Calculated properties

DFT-PBEsol predicts that the (11-20) face of 2H-AlP (7.7 Å film) has an EA of 4.1 eV.
GAM predicts that the (110) face of Zn2Ni3Ti (P4/mmm, no. 123) (7.7 Å film) has a vacuum work function of 4.1 eV.
N12 gives the (110) face of SnCoRuMn (F-43m, no. 216) (8.6 Å film) a vacuum work function of 4.2 eV.
TM predicts that Bi2YLa (R-3m, no. 166) (remark: doubtful: it includes the strain energy of another functional's geometry) has a ΔEf of -1.0 eV atom⁻¹.
r²SCAN+rVV10 gives neutral interstitial O (O_i) in Zn2Sn3CdO6 (Cm, no. 8) (24-atom cell, from the pure elements) a formation enthalpy of -1.0 eV.
r²SCAN+SOC predicts that a neutral missing W atom (v_W) (next to 1 Mo and 7 W) in Mo3W4 (R3m, no. 160) (28-atom cell) has a DOS near EF (about ±0.4 eV) of 0.495 states/eV per atom.
sX-LDA predicts that Zn4TeSe3 (R-3m) (remark: doubtful: it includes the strain energy of another functional's geometry) has an E_mix (ref. ZnTe and ZnSe, both R-3m) of 4.732 meV per atom.
DFT-PBEsol gives AuNb4SiC2 (P-6m2, no. 187) a ΔEf of -0.6 eV atom⁻¹.
LDA+SOC predicts that the (100) surface of SrMnPdAs2 (I-4m2) (4.2 Å film) (remark: doubtful: it includes the strain energy of another functional's geometry) has a surface formation energy of 1.0 J m-2.
MACE-MPA-0 (machine-learned potential) gives a neutral H interstitial (H_i) in TlSr2SbO6 (R-3, no. 148) (30-atom cell, from the pure elements) a formation enthalpy of -0.8 eV.
mBEEF gives the (100) face of TaGeSb (P4/nmm, no. 129) (11.1 Å film) a DOS near EF (about ±0.2 eV) of 0.548 states/eV per atom.
r²SCAN+SOC gives a neutral Zn antisite on the Te site (Zn_Te) in ordered ZnSe0.5Te0.5 (R3m, no. 160) (28-atom cell, from the pure elements) (remark: doubtful: it includes the strain energy of another functional's geometry) a formation enthalpy of 3.7 eV.
HLE17 predicts that the (010) face of wurtzite-derived BeSiN2 (5.7 Å film) has an ionisation energy of 7.9 eV.
r²SCAN+D3(BJ) gives Sc substituting for Sn in LiNbO3-type ZnSnO3 (R3c) (1 in 8) a ΔE_sub of -2.9 eV.
DFT (LDA) gives Bi2ZnF12 (P-1, no. 2) a calculated band gap of 2.1 eV.
rev-vdW-DF2 predicts that the (010) face of AlNb5 (Cmmm, no. 65) (13.6 Å film) has a DOS near EF (about ±0.2 eV) of 1.048 states/eV per atom.
PBEsol+D3(BJ) predicts that the (001) face of NaCl-type KBr (16.4 Å film) has an ionisation energy of 5.7 eV. Experimentally, KBr (Fm-3m) has an ionisation energy of 8.37 eV (photoelectric threshold).
r²SCAN+D3(BJ) gives In3BiTe6 (P2_1/m, no. 11) a ΔEf of -0.3 eV atom⁻¹.
DFT-HSE06 predicts that the (110) face of ordered Sr0.8Ca0.2O (I4/m, no. 87) (16.9 Å film) has a calculated band gap of 3.3 eV.
DFT-HSE06 predicts that As-site C (C_As) in MgBa2As2 (Ibam, no. 72) (1 in 12) (remark: doubtful: differences from other cells or methods may come from unequal k-meshes, smearings or other settings) has a highest spin magnetic moment among all atomic sites of 0.334 μB.
HISS+SOC gives Sn2Hg3RbCsS8 (P1, no. 1) a calculated band gap of 3.2 eV.
DFT-r2SCAN predicts that Ir-site Ru (Ru_Ir) in AlIr2Ti (I4/mmm, no. 139) (1 in 16) has a ΔE_sub of 0.3 eV.
vdW-DF-C09 predicts that a neutral missing In atom (v_In) (next to 4 As) in ordered InAs0.8Sb0.2 (Cm, no. 8) (30-atom cell) (remark: doubtful) has a total spin magnetic moment of the cell of 0.005 μB and a highest spin magnetic moment among all atomic sites of 0.001 μB.
DFT-HSE06 gives the (100) face of AlPt2Sc3 (Immm, no. 71) (5.3 Å film) a vacuum work function of 3.5 eV.